According to ωB97M-V/SMD//B3LYP-D4, the first transition state in the aqueous cleavage of the Ge-O bond of GeH(SiH3)2-OH (a cluster model of SiGe) by OH⁻ (3 further explicit waters, etchant at 1 mol/L, associative path; at this point: Ge-O forms and H transfer) has a Wiberg bond index of the Ge–O bond to the leaving group of 0.65, an IAO partial charge of the central Ge of 0.49 e, a partial charge on the leaving oxygen from intrinsic atomic orbital analysis of -0.93 e and a WBI of the forming Ge–O bond of 0.12.

According to ωB97M-V/SMD//B3LYP-D4, TS1 for Ge-O cleavage of Ge(OH)3-OGe(OH)3 (GeO2 cluster model) by aqueous F⁻ (6 further explicit waters, etchant at 1 mol/L, associative path; at this point: Ge-F forms) has a Wiberg bond index of the Ge–O bond to the leaving group of 0.69, an IAO partial charge of the central Ge of 1.74 e, a partial charge on the leaving oxygen from intrinsic atomic orbital analysis of -0.92 e and a WBI of the forming Ge–F bond of 0.16.

At the ωB97M-V/SMD//B3LYP-D4 level, transition state 1 of the Ge(OH)-OGeOH + OH⁻ reaction in water (Ge–O scission, cluster model of GeO) (3 further explicit waters, etchant at 1 mol/L, associative path; at this point: Ge-O forms and H transfer) shows a Wiberg bond index of the Ge–O bond to the leaving group of 0.91, an IAO partial charge of the central Ge of 0.88 e, a partial charge on the leaving oxygen from intrinsic atomic orbital analysis of -0.92 e and a WBI of the forming Ge–O bond of 0.04.

At the ωB97M-V/SMD//B3LYP-D4 level, the second intermediate in the aqueous cleavage of the Ge-O bond of Ge(OH)3-OSiH3 (a cluster model of SiGe's oxide) by OH⁻ (6 further explicit waters, etchant at 1 mol/L, associative path; at this point: adduct) shows a Wiberg bond index of the Ge–O bond to the leaving group of 0.52, an IAO partial charge of the central Ge of 1.71 e and a partial charge on the leaving oxygen from intrinsic atomic orbital analysis of -1.00 e.

According to ωB97M-V/SMD//B3LYP-D4, the intermediate in the aqueous cleavage of the Ge-O bond of GeH3-OH by acid hydrolysis with H3O⁺ (3 further explicit waters, etchant at 1 mol/L, associative path; at this point: adduct) has a Wiberg bond index of the Ge–O bond to the leaving group of 0.35, an IAO partial charge of the central Ge of 0.79 e and a partial charge on the leaving oxygen from intrinsic atomic orbital analysis of -0.70 e.

At the ωB97M-V/SMD//B3LYP-D4 level, the fourth transition state in the aqueous cleavage of the Ge-O bond of Ge(OH)3-OSiH3 (a cluster model of SiGe's oxide) by water (2 further explicit waters, in pure water, associative path; at this point: Ge-O breaks) shows a Wiberg bond index of the Ge–O bond to the leaving group of 0.16, an IAO partial charge of the central Ge of 1.76 e and a partial charge on the leaving oxygen from intrinsic atomic orbital analysis of -0.88 e.

At the ωB97M-V/SMD//B3LYP-D4 level, transition state 1 of the Ge(OH)3-OGe(OH)3 + OH⁻ reaction in water (Ge–O scission, cluster model of GeO2) (6 further explicit waters, etchant at 1 mol/L, associative path; at this point: Ge-O forms and H transfer) shows a Wiberg bond index of the Ge–O bond to the leaving group of 0.70, an IAO partial charge of the central Ge of 1.71 e, a partial charge on the leaving oxygen from intrinsic atomic orbital analysis of -0.96 e and a WBI of the forming Ge–O bond of 0.35.

According to ωB97M-V/SMD//B3LYP-D4, the intermediate in the aqueous cleavage of the Ge-O bond of Ge(OH)3-OSiH3 (a cluster model of SiGe's oxide) by F⁻ (no further explicit waters, etchant at 1 mol/L, associative path; at this point: adduct) has a Wiberg bond index of the Ge–O bond to the leaving group of 0.58, an IAO partial charge of the central Ge of 1.75 e, a partial charge on the leaving oxygen from intrinsic atomic orbital analysis of -1.02 e and a Ge-F Wiberg bond order (new bond) of 0.44.

According to ωB97M-V/SMD//B3LYP-D4, the intermediate in the aqueous cleavage of the Ge-O bond of Ge(OH)3-OGe(OH)3 (a cluster model of GeO2) by HF (no further explicit waters, etchant at 1 mol/L, associative path; at this point: adduct) has a Wiberg bond index of the Ge–O bond to the leaving group of 0.71, an IAO partial charge of the central Ge of 1.79 e, a partial charge on the leaving oxygen from intrinsic atomic orbital analysis of -0.94 e and a Ge-F Wiberg bond order (new bond) of 0.54.

At the ωB97M-V/SMD//B3LYP-D4 level, the first transition state in the aqueous cleavage of the Ge-O bond of GeH(SiH3)2-OH (a cluster model of SiGe) by H3PO4 (3 further explicit waters, etchant at 1 mol/L, associative path; at this point: Ge-O forms and H transfer) shows a Wiberg bond index of the Ge–O bond to the leaving group of 0.53, an IAO partial charge of the central Ge of 0.45 e, a partial charge on the leaving oxygen from intrinsic atomic orbital analysis of -0.79 e and a WBI of the forming Ge–O bond of 0.17.